First-principles data

amorphous In-Ga-Zn oxide (In:Ga:Zn = 1:3:6), Ga atom (bonded to 4 O; 2.34 Å from the defect) at two interstitial H from a split H2 (charge 0; as one H on metal and a hydroxyl; the metals nearest to either H are Zn at 1.7 Å, Zn at 1.8 Å, Ga at 2.3 Å, Zn at 2.5 Å and In at 2.7 Å) by LAK on r2SCAN geometries (remark: such values missed their lab check; a learned potential made the glass) → quadrupole coupling C_Q of ⁷¹Ga -20.4 MHz
(100)-oriented Si slab with a 2×1 reconstruction and every dimer atom singly terminated by F, one impact of a neutral 25 eV Xe atom, along the normal, straight-in line passing 1.31 Å from Si (z = −2.5 Å) and 0.63 Å from Si (z = −3.9 Å), z from the top, slab at 0 K, when the projectile feels its largest force by r2SCAN+rVV10 on r2SCAN geometries (remark: not checked against measurements; one trajectory, not a mean) → potential energy (relative to the slab at rest and the projectile far away) 10.11 eV
intermediate of the gas-phase ligand exchange Al(CH3)2Cl + Al(N(CH3)2)3 → Al(N(CH3)2)(CH3)2 + Al(N(CH3)2)2Cl, spin multiplicity 1, containing both the breaking and the forming bonds by PW6B95-D3(BJ)//ωB97X-D3(BJ) (remark: not checked against measurements) → enthalpy at 298 K relative to the separated reactants -179.5 kJ/mol
As at the Σ5 (210)[001] symmetric tilt grain boundary in bcc Mo, one solute atom per 0.89 nm² by RPBE (remark: only its sign in r2SCAN was checked against measurements) → Rice-Wang change in the work of separation per solute atom (negative if embrittling) (solute left where the cleavage finds it) -1.56 eV
non-crystalline In–Ga–Zn oxide with [In]:[Ga]:[Zn] = 5:1:6, O atom (bonded to 1 In and 3 Zn; 3.37 Å from the defect) at an O vacancy holding one H (charge -1; as H on metal; the missing O was bonded to 3 In and 1 Zn; nearest metals Zn at 1.7 Å, In at 1.9 Å, In at 2.7 Å, Zn at 3.1 Å and In at 3.2 Å) by r2SCAN meta-GGA (remark: not checked against measurements; a learned potential made the glass; metals trap two of the electrons, and in HSE06 such forms are almost never as stable as charge +1; without the cell's charged background, about 0.2 eV higher per unit of positive charge; with the core hole its sign may differ) → initial-state O 1s binding-energy shift (relative to its element's mean in the defect-free film) -0.01 eV, initial-state O 1s binding-energy shift (relative to the same atom without the defect) 0.14 eV
Cl-covered monoclinic HfO2(-111), 9.2 Cl atoms/nm², reaction Hf(acnac)2* + Cl* + Hacnac(g) → Hf(acnac)3* + HCl(g) (acnac = 4-iminopent-2-en-2-olate) at a top Hf atom (originally bonded to 4 O and 3 Cl), simulation cell with a 1.31 nm² cross-section parallel to the surface by ωB97M-V//r2SCAN+rVV10 (remark: not checked against measurements; includes the strain of a crowded layer; may include a rearrangement of the surface) → reaction energy of the ligand's uptake 0.23 eV
cubic dysprosium oxide, Co_i by DD-RSH-CAM → distance from the Co atom to its nearest neighbour, O (charge +5) 1.83 Å, distance from the Co atom to its nearest neighbour, O (charge +3) 1.90 Å, distance from the Co atom to its nearest neighbour, O (charge +2) 1.93 Å, distance from the Co atom to its nearest neighbour, O (charge +1) 2.25 Å, distance from the Co atom to its nearest neighbour, O (charge 0) 1.96 Å, distance from the Co atom to its nearest neighbour, O (charge -1) 1.84 Å
bare AlN(10-10) surface, C atom (in C6H14N; bonded to 3 H and C; C-C 1.54 Å; one of 2 alike) of the adsorbed product of the step SiH3(NiPr2) → SiH3* + NiPr2*, surface coverage 1.08 nm⁻² by PBEsol ΔSCF on r2SCAN+rVV10 geometries (remark: not checked against measurements; the product may have lower forms) → core-level C 1s binding-energy shift (relative to C bonded to 3 H and C in gaseous SiH3(NiPr2)) -0.49 eV
ordered In0.25Al0.75As in P-43m, Na_In, ordered alloy, under the most favorable growth conditions for the defect, Δμ_Na = -0.92 eV and Δμ_In = -0.66 eV relative to the elemental phases by r2SCAN with HSE06 band edges (remark: the defect may not keep this charge in a larger cell; not checked against measurements) → formation energy with Fermi level at valence band top (charge +1) 2.65 eV
(V_O + F) complex near the SiO2/4H-SiC interface, polar faces, 2.6 Å into a-SiO2 from interface 1, SiO2/4H-SiC(0001) (Si face) by HISS (remark: one site in one model; shallow levels aren't counted; the passivant doesn't stay bonded at the defect; a nearby site is lower; a lower state of another sort isn't counted) → stable charge with the Fermi level at the VBM of 4H-SiC 1 e, stable charge with the Fermi level at the CBM of 4H-SiC -1 e
interstitial H in amorphous In-Mg oxide (In:Mg = 5:1), mean over sites by HSE06 + transition-state theory with r2SCAN prefactors (remark: a learned potential made the glass; not checked against measurements) → log10 of the lowest-barrier hop's rate per second (charge +1, the proton moves to another O, at 100 °C) 5.8, log10 of the lowest-barrier hop's rate per second (charge +1, the proton moves to another O, at 250 °C) 7.8
trimolybdenum silicide in Pm-3n, Ge_Mo, chemical potentials bounded by the elemental phases or spontaneous vacancy formation, competing compounds not considered by r2SCAN meta-GGA (remark: not checked against measurements) → solution energy (Mo-rich, Ge from bulk Ge) 2.21 eV, solution energy (Si-rich, Ge from bulk Ge) 1.77 eV
surface step OH_ads → H_ads + O_ads on D0_23-ZrAl3(110) (Al-terminated) by RPBE//rev-vdW-DF2 (remark: not checked against measurements) → reaction energy (each species adsorbed separately) -0.28 eV
diamond (carbon), O_C, spin state with total moment 1 μB for defect charge -1 and 0 μB for defect charge -2 by r2SCAN meta-GGA (remark: one charge would lose its carrier to a band) → mass-weighted displacement ΔQ between the charge states (-1/-2) 0.32 amu^½ Å, largest displacement of an atom between the charge states (-1/-2) 0.06 Å
monoclinic gallium oxide, K_Ga, charge -1, spin 1/2, on the Ga site with 6 O at a mean 2.00 Å, about C1 symmetry, nucleus: O with 2 Ga at 1.91 to 2.08 Å and 1 K at 2.35 Å, with the most spin by PBEsol on HSE06 geometries (remark: this charge is never the stable one) → isotropic ¹⁷O hyperfine coupling a -33.6 MHz, axial ¹⁷O hyperfine coupling b (A∥ = a + 2b) -85.4 MHz, quadrupole coupling eQVzz/h of ¹⁷O -7.11 MHz, net spin on the atom (in its Voronoi cell) 0.575 electrons
earliest intermediate in F⁻ cleavage of Si–N in the nitride model cluster SiF3–N(SiH3)2 (silicon nitride, aqueous), 6 further explicit waters, etchant at 1 mol/L, associative path; at this point: adduct by B3LYP-D4/C-PCM → Si-N distance (bond to the leaving group) 1.730 Å
Al(CH3)F2 adsorbed on the (10-11) facet of Ni2Al3 with Al as the terminating layer by detailed balance with unit sticking on rev-vdW-DF2 (remark: this method missed its lab check on binding energies) → log10 of the desorption rate constant in s⁻¹ (200 °C) -6.6, log10 of the desorption rate constant in s⁻¹ (300 °C) -2.5, log10 of the desorption rate constant in s⁻¹ (400 °C) 0.4
aqueous conversion of [TeO2(H3SiO4)(OH)3]²⁻ (octahedral, singlet, ligand bound by 1 O, protonated at O ×3) to [TeO(H2SiO4)(OH)4]²⁻ (octahedral, singlet, ligand bound by 1 O, protonated at O ×2), balanced by liquid water; ligand, in any protonation state: silicate by PBE0-D3(BJ)/SMD//B3LYP-D4 with no outer waters (remark: not checked against measurements) → standard Gibbs energy change at 25 °C 6.2 kJ/mol
ordered Hf0.5Zr0.5O2 in Pc, Y_Zr–Y_Hf center, ordered alloy, lowest-energy configuration for each charge state by HSE06 hybrid DFT (remark: not checked against measurements) → lowest principal value of the elastic dipole (positive if it expands the crystal) (charge 0) 13.8 eV, middle principal value of the elastic dipole (positive if it expands the crystal) (charge 0) 28.0 eV, highest principal value of the elastic dipole (positive if it expands the crystal) (charge 0) 31.5 eV
the reaction (Cp)* → cyclo[CCHCHCHCH]* + H* on Si/Ti-terminated Ti5Si3(0001) by r2SCAN+rVV10//rev-vdW-DF2 (remark: the same calculation in rev-vdW-DF2 missed its lab check; run without spin, with rev-vdW-DF2's change with spin added; the program warned about an electronic state) → activation barrier from the adsorbed reactant 0.78 eV
bare TiN(100) surface, ordered monolayer of the carboxylic acid C13H23F3O2 (R-COOH → RCOO* + ½ H2, R = 12,12,12-trifluorododecyl), surface density 3.74 molecules per nm², 1 in each cell by rev-vdW-DF2 (remark: this kind of calculation missed its lab check) → monolayer thickness (from the uncoated surface's top atom to the molecules', not counting H) 14.1 Å
single Co adatom on bare rutile TiO2(110) by HSE06+D3(BJ)//r2SCAN+rVV10 (remark: the same calculation in r2SCAN+rVV10 missed its lab check on metal adatoms; the adatom is metastable, as it's lower once it enters or rearranges the surface; the program warned about an electronic state; may depend on the cell and k-mesh; depends on the slab's thickness) → adsorption energy from the free atom (negative if bound) -1.957 eV
OH-terminated α-cristobalite SiO2(101) bearing 4.9 single Si–OH groups per square nanometer, C atom (in C7H9O2Si; bonded to 3 H and O) of the adsorbed product of the step O-SiPh(OMe)2* + H2O → O-SiPh(OH)(OMe)* + MeOH (earlier: SiPh(OMe)3 binds at O-H and loses OMe as MeOH), surface coverage 0.61 nm⁻² by r2SCAN ΔSCF on r2SCAN+rVV10 geometries (remark: not checked against measurements; the product may have lower forms) → core-level C 1s binding-energy shift (relative to C bonded to 3 H and O in gaseous SiPh(OMe)3) -0.14 eV
Ir(111)-(2×2) with 0.25 ML of O in fcc sites, surface Ir atom (bonded to 9 Ir, and to N of the adsorbate; 1.2 Å below the adsorbate-free surface's top heavy atom) beside intact adsorbed NH, surface coverage 0.98 nm⁻² by RPBE ΔSCF on r2SCAN+rVV10 geometries → core-level Ir 4f7/2 binding energy (from the Fermi level, calibrated to one measured line) 60.50 eV, core-level Ir 4f7/2 binding-energy shift (relative to the substrate's own line) -0.31 eV
alpha-alumina, Ge_Al–C_Al center, C3 geometry, q = 0 by HSE06 at r2SCAN's lattice → mean distance from C to 3 O neighbours (for the defect's C) 1.484 Å
Ru(CH2CHCHCH2)(PhEt) adsorbed on Ru(10-15) precovered with 11.8 H per nm², 1.69 nm² cell, PhEt: ethylbenzene by RPBE//rev-vdW-DF2 (remark: the same calculation in rev-vdW-DF2 missed its lab check on clean surfaces; an adsorbate's ring lies on the surface, and has nearly left its metal) → adsorption energy (negative if bound) 0.04 eV, change in adsorption energy from the clean surface (positive if weaker) 1.80 eV
V-doped 3C-SiC (F-43m) with 6.25% of the Si sites substituted (3.0×10²¹ cm⁻³), regular array of uncharged dopant atoms, r2SCAN-optimized cell of the undoped host, site point group -42m, spin-orbit effects omitted by TASK on r2SCAN geometries (remark: not checked against measurements; another form is close in energy, and other methods may prefer it) → shift of the valence band edge on doping (aligned at the host's cores) -0.234 eV, spectral weight kept by the valence band edge 86 %, share of the valence band edge on V 4.5 %, spin splitting of the valence band edge (minority minus majority) 0.021 eV, shift of the conduction band edge on doping (aligned at the host's cores) -0.003 eV, spectral weight kept by the conduction band edge 80 %
amorphous Ga-Zn oxide (Ga:Zn = 1:2), Ga atom (neighbours O at 1.85, 1.89, 2.04 and 2.12 Å; H at 1.68 Å; nearest metal Zn at 2.92 Å; 1.68 Å from the defect) at an O vacancy holding one H (charge 0; as H on metal; the missing O was bonded to 1 Ga and 3 Zn; nearest metals Ga at 2.0 Å, Zn at 2.0 Å, Zn at 2.5 Å, Zn at 2.5 Å and Zn at 2.8 Å) by HSE06 on r2SCAN geometries (remark: a learned potential made the glass; this form is never the stable one in HSE06) → net s spin on the atom (in its PAW sphere) 0.002 electrons, net p spin on the atom (in its PAW sphere) 0.004 electrons, net d spin on the atom (in its PAW sphere) 0.001 electrons
Zn-substituted AlSb (F-43m, 3.12% Zn occupancy on the Al site, 5.4×10²⁰ cm⁻³), ordered neutral dopants, r2SCAN+rVV10 lattice parameters of the pristine host, spin-orbit coupling neglected by HSE06 on r2SCAN geometries (remark: this method missed its lab check) → optical effective mass (undoped host with as many holes in rigid bands) 0.413 m_e, unscreened plasma energy (undoped host with as many holes in rigid bands) 1.34 eV
bare InP(110) surface, N atom (bonded to 2 C and Hf; one of 2 alike) of intact adsorbed Hf(NMe2)4, surface coverage 0.68 nm⁻² by r2SCAN+rVV10 → bond length N-C 1.45 Å, bond length N-Hf 2.05 Å, height above the adsorbate-free surface's top heavy atom 4.2 Å
Pd/W(100) (single adatom) by r2SCAN+rVV10 (remark: this method missed its lab check on metal adatoms; the program warned about an electronic state; the slab's magnetism may be an artefact) → adsorption energy from the free atom (negative if bound) -5.290 eV
disilicon dinitride oxide in Cmc2_1, N_O–C_N center, charge +1, spin 1/2, about C1 symmetry, nucleus: Si with 3 N at 1.65 to 1.71 Å and 1 C at 1.83 Å, 1.71 Å from the atom with the most spin by DD-PBE0 on HSE06 geometries (remark: the isotropic part lacks core polarization) → isotropic ²⁹Si hyperfine coupling a 15.8 MHz, axial ²⁹Si hyperfine coupling b (A∥ = a + 2b) -7.83 MHz